DFT results

Within r2SCAN+rVV10, the reaction O-H* + WCl5 → O-WCl4* + HCl at a full inhibitor layer of bis(dimethylamino)dimethylsilane (bound by SiMe2(NMe2)2 + H* → SiC4H12N* + C2H7N; 2.1 per nm²) on amorphous SiO₂ with 4.1 OH/nm² (cell footprint 1.45 nm²) (remark: not checked against measurements; one patch of a glass that a learned potential made; the slab has a lower form) is found to have a reaction energy (from the separated reactants to the adsorbed products) of -0.15 eV and a reaction energy (from the separated reactants to the separated products) of 0.27 eV. the elementary step CH₂CHC(O)CHCCHC* + O* → CHCHC(O)CHCCHC* + OH* on Ru(0001) was studied in rev-vdW-DF2 (remark: not checked against measurements), where its reaction energy (each species adsorbed separately) equals 0.47 eV. Within RPBE//rev-vdW-DF2, the decomposition of surface-bound CH₃CH(CH₂)OH to surface-bound CH₃CH(CH)OH and hydrogen adatom on Co(0001) (remark: not checked against measurements) is found to have a reaction energy (each species adsorbed separately) of -0.02 eV. the reaction Mo(NH2)F6* → MoF6* + NH2* on Mo/N-terminated β-Mo2N(001) was studied in optB88-vdW//rev-vdW-DF2 (remark: this method puts whole depositions too far uphill), where its reaction energy (each species adsorbed separately) equals -0.46 eV. the elementary step CH₃CH₂C(O)CHCHCHCH* + O* → CH₃CHC(O)CHCHCHCH* + OH* on Ir(111) was studied in RPBE//rev-vdW-DF2 (remark: not checked against measurements), where its reaction energy (each species adsorbed separately) equals 0.19 eV. the reaction CNH* → NH* + C* on Al-terminated Al3Ti(110) was studied in optB88-vdW//rev-vdW-DF2 (remark: not checked against measurements), where its reaction energy (each species adsorbed separately) equals -1.02 eV. Within rev-vdW-DF2//r2SCAN+rVV10, the reaction HfCl4 → HfCl3* + Cl* on pristine C54-TiSi₂(001) (cell footprint 1.57 nm²) (remark: not checked against measurements; other bonds change too; the product is barely a minimum; the slab has a lower form) is found to have a reaction energy (from the separated reactants to the adsorbed products) of -3.22 eV. Within RPBE//r2SCAN+rVV10, the etch step (*N)2ZrF2 + HF(g) + H2O(g) → (*N)ZrF3 + *NH + H2O(g) (HF breaking the Zr-N back bond, with H2O as the proton's relay; once the site has reacted with 1 HF; Zr in place of the reacting Si atom; the site also has a dative bond to *NH; the site also has a dative bond to *NH2) on (0001) surface of β-Si₃N₄ terminated by NH₂ (6.0 nm⁻²) and NH (6.0 nm⁻²) (computational cell spanning 1.50 nm² in the surface plane) (remark: not checked against measurements; other bonds change too) is found to have a reaction energy (from the separated reactants to the separated products, at the best site found) of -1.25 eV. Within RPBE//rev-vdW-DF2, the reaction MoH2* + H* → MoH* + H2* on Mo(321) (remark: this method puts whole depositions too far uphill) is found to have a reaction energy (each species adsorbed separately) of 0.93 eV. the reaction Al(CH3)2Cl2* → Al(CH3)Cl2* + CH3* on Al/Ni-terminated NiAl(110) was studied in RPBE//rev-vdW-DF2 (remark: this method puts whole depositions too far uphill), where its reaction energy (each species adsorbed separately) equals 0.04 eV. The etch step (*Ge)2(*SiBr)GeBr → (*Ge)2GeBr2 + *Si (Br moving from its neighbour; once the site has reacted with 1 Br2) on bare Si0.5Ge0.5(100), with buckled dimers (p(2×2)) (simulation cell with a 1.22 nm² cross-section parallel to the surface) was studied in rev-vdW-DF2//r2SCAN+rVV10 (remark: not checked against measurements; one random arrangement of the alloy; other bonds change too; the product isn't quite the equation's), where its reaction energy equals 0.28 eV. Within r2SCAN+rVV10//rev-vdW-DF2, SiICH₂CHCH₂* -> SiCH₂CHCH₂* + I* on δ-Ni₂Si(100) with Ni termination, in the b < a < c setting (remark: not checked against measurements) is found to have a reaction energy (each species adsorbed separately) of -0.66 eV. Within r2SCAN+rVV10//rev-vdW-DF2, the reaction Ti(NH3)Cl* → Ti(NH3)* + Cl* on N/Ti-terminated TiN(100) (remark: this method puts whole depositions too far uphill) is found to have a reaction energy (each species adsorbed separately) of 1.32 eV. breakdown of CHCOH already adsorbed on nickel (111) into COH* and CH* was studied in rev-vdW-DF2 (remark: not checked against measurements), where its reaction energy (each species adsorbed separately) equals -0.01 eV. CH₂C* → CH₂* + C* on Al/Co-terminated CoAl(110) was studied in RPBE//rev-vdW-DF2 (remark: not checked against measurements), where its reaction energy (each species adsorbed separately) equals 0.87 eV. The reaction Si-C + H2O → Si-OH + H-C of one molecule with one Si-C bond in organosilicate glass (SiCOH) with 25% of the bridging O atoms replaced by CH₂ (Si₃₂C₁₆O₄₈H₃₂ supercell) (attack on Si bonded to 2 O and 2 C, cleaving one typical 1.87 Å bond to C that carries 2 H and 2 Si, at 108°, 108° and 120° to that bond) was studied in PBE0-D3(BJ) on r2SCAN+rVV10 geometries (remark: the same calculation in r2SCAN+rVV10 missed its lab check on reaction energies; the glass is a bond-switching model), where its reaction energy (from the free gas and the empty glass, negative if favourable) equals -0.15 eV.